DFT results

## BaMgPdSr(11$\bar{2}$0) slab (space group R3m, No. 160), 11.4 Å slab
DFT-PBEsol results
work function: 2.8 eV

## CaMgYZn(1 1 0) slab (space group P4mm, No. 99), 10.1 Å slab
DFT (r2SCAN) results
work function: 3.2 eV

## B$_4$CaNb(11$\bar{2}$0) slab (space group P6/mmm, No. 191), 9.3 Å slab
DFT (r2SCAN) results
work function: 3.5 eV

## MnNi2Cu (space group I4/mmm), (100) surface, 7.2 Å film
DFT (r2SCAN) results
work function: 4.5 eV

## In$_2$NiSc$_2$Sn$_4$(1 0 0) slab (space group Cmmm, No. 65), 6.3 Å slab
DFT-PBEsol results
work function: 4.1 eV

## titanium monosilicide(0 1 0) slab (space group Cmcm, No. 63), 9.3 Å slab
vdW-DF2 results
work function: 3.9 eV

## MnIr5, (010) film, about 11 Å thick, with Rh for the outermost Ir
DFT (r2SCAN) results
remark: doubtful
work function: 4.9 eV

## AlCaPt(1 0 0) slab (space group P4/nmm, No. 129), 6.3 Å slab
DFT (r2SCAN) results
work function: 3.4 eV

## FeTaZr$_2$, film, in (110) orientation,, ca. 9 Å thick
HSEsol results
remark: doubtful
work function: 4.0 eV

## TiVMo2N4 (space group P3m1), (11-20) surface, 4.2 Å film
hybrid DFT (HSE06) results
work function: 3.7 eV

## AuGa(1 1 0) slab (space group Pnma, No. 62), 6.2 Å slab
DFT (LDA) results
work function: 4.7 eV

## Ti4InC2P (space group P-6m2), (11-20) surface, 6.2 Å film
DFT (LDA) results
work function: 3.9 eV

## BaCa$_2$In$_2$Mg$_2$(11$\bar{2}$0) slab (space group R$\bar{3}$m, No. 166), 10.2 Å slab
hybrid DFT (HSE06) results
work function: 3.3 eV

## HfPV$_2$(1 0 0) slab (space group Cmcm, No. 63), 6.7 Å slab
DFT-PBEsol results
work function: 3.7 eV

## hexagonal RuScSi(10$\bar{1}$0) slab, 11.9 Å slab
hybrid DFT (HSE06) results
work function: 4.0 eV

## MgPd5Al4 (space group P4/mmm), (110) surface, 6.4 Å film
hybrid DFT (HSE06) results
work function: 4.6 eV

## BiGa$_3$(10$\bar{1}$0) slab (space group P6$_3$/mmc, No. 194), 17.1 Å slab
PBEsol+D3(BJ) results
work function: 4.0 eV

## Ge$_2$SnTe$_4$(1 1 0) slab (space group C2/m, No. 12), 15.5 Å slab
DFT-PBEsol results
work function: 4.8 eV

## Au$_3$Lu(1 0 0) slab (space group Pmmn, No. 59), 9.8 Å slab
hybrid DFT (HSE06) results
work function: 4.2 eV

## NbPd$_2$Pt$_4$, film, in (110) orientation,, slab thickness of about 11 Å, surface indexed in the ordered cell
rVV10 results
work function: 5.3 eV

## Sr2Ir (space group Fm-3m), (110) surface, 10.1 Å film
r2SCAN+D3(BJ)-ATM results
work function: 2.9 eV

## LaScSe$_2$, film, in (11$\bar{2}$0) orientation,, slab thickness of about 12 Å, surface indexed in the ordered cell
MGGAC results
work function: 2.5 eV

## Ga$_3$Sr$_2$Zn$_6$(10$\bar{1}$0) slab (space group P$\bar{6}$2m, No. 189), 6.7 Å slab
BEEF-vdW results
work function: 3.6 eV

## AgCu$_3$(1 1 0) slab (space group P4/mmm, No. 123), 7.6 Å slab
DFT (r2SCAN) results
work function: 4.4 eV